Q: What does r2SCAN give for cubic Y$_3$ScO$_6$ [Ia$\bar{3}$]?
A: The hole polaron level depth (ε$_{pol}$ − E$_{VBM}$) is 1.46 eV, the hole self-trapping energy is 0.50 eV and the STH level depth on oxygen is 1.46 eV.

Q: What does r²SCAN+rVV10 give for Na2O2·8H2O [C2/c]?
A: The hole polaron level depth (ε$_{pol}$ − E$_{VBM}$) is 3.40 eV and the hole self-trapping energy is 1.666 eV.

Q: What does r2SCAN give for Ge(TeO3)2 [P21/c]?
A: The hole polaron level depth (ε$_{pol}$ − E$_{VBM}$) is 1.78 eV and the hole self-trapping energy is 0.50 eV.

Task: estimate the r2SCAN result for cubic SrTiO$_3$.
Answer: hole polaron level depth (ε$_{pol}$ − E$_{VBM}$) 0.88 eV and hole self-trapping energy 0.15 eV

Task: estimate the r²SCAN+rVV10 result for orthorhombic NH$_4$SnI$_3$ [Pnma].
Answer: hole polaron level depth (ε$_{pol}$ − E$_{VBM}$) 0.76 eV and hole self-trapping energy 0.212 eV

Task: estimate the r2SCAN result for rhombohedral BaZr(BO$_3$)$_2$ [R$\bar{3}$c].
Answer: hole polaron level depth (ε$_{pol}$ − E$_{VBM}$) 2.03 eV, hole self-trapping energy 0.72 eV and STH level depth on oxygen 2.03 eV

Q: What does r2SCAN give for langasite-type La$_3$Ga$_5$HfO$_{14}$?
A: The hole polaron level depth (ε$_{pol}$ − E$_{VBM}$) is 2.17 eV, the hole self-trapping energy is 0.82 eV and the STH level depth on oxygen is 2.17 eV.

Q: What does r2SCAN give for monoclinic Sr$_2$B$_2$O$_5$ [P2$_1$/c]?
A: The hole polaron level depth (ε$_{pol}$ − E$_{VBM}$) is 2.42 eV and the hole self-trapping energy is 0.985 eV.

Task: estimate the r2SCAN result for trigonal Mg$_2$ZnO$_3$ [P$\bar{3}$m1].
Answer: hole polaron level depth (ε$_{pol}$ − E$_{VBM}$) 1.48 eV and hole self-trapping energy 0.51 eV

Q: What does r²SCAN+rVV10 give for tetragonal Sr$_2$GaO$_3$Br [P4/nmm]?
A: The hole polaron level depth (ε$_{pol}$ − E$_{VBM}$) is 0.99 eV, the hole self-trapping energy is 0.34 eV and the STH level depth on oxygen is 0.99 eV.

Q: What does r2SCAN give for rhombohedral Ho$_3$ScO$_6$ [R$\bar{3}$]?
A: The hole polaron level depth (ε$_{pol}$ − E$_{VBM}$) is 1.41 eV and the hole self-trapping energy is 0.44 eV.

Task: estimate the r²SCAN+rVV10 result for high-temperature GeS$_2$.
Answer: hole polaron level depth (ε$_{pol}$ − E$_{VBM}$) 0.39 eV and hole self-trapping energy 0.053 eV

Task: estimate the r2SCAN result for NaInSe2 [R-3m].
Answer: hole polaron level depth (ε$_{pol}$ − E$_{VBM}$) 0.50 eV and hole self-trapping energy 0.02 eV

Task: estimate the r2SCAN result for tetragonal SrTe$_3$O$_8$ [P4$_2$/m].
Answer: hole polaron level depth (ε$_{pol}$ − E$_{VBM}$) 1.34 eV and hole self-trapping energy 0.48 eV

Task: estimate the r2SCAN result for trigonal LiMgAlH$_6$ [P321].
Answer: hole polaron level depth (ε$_{pol}$ − E$_{VBM}$) 2.04 eV and hole self-trapping energy 0.516 eV

Q: What does r²SCAN+rVV10 give for BaSr2I6 [C2/c]?
A: The hole polaron level depth (ε$_{pol}$ − E$_{VBM}$) is 1.96 eV and the hole self-trapping energy is 0.695 eV.